rev-vdW-DF2 gives CCCC(a) → 2 C2(a) over Ir(111) (remark: this method missed its lab check) an activation energy (Ea) relative to the adsorbed reactant state of 1.37 eV.
RPBE//rev-vdW-DF2 gives the cleavage of adsorbed SiHBr3 into adsorbed SiBr3 and one H adatom on the Si-terminated (021) face of TiSi2 in the C49 structure (lattice constants ordered a < c < b) (remark: the reactant is unbound in this method, so this means little) an activation energy (Ea) relative to the adsorbed reactant state of 0.42 eV.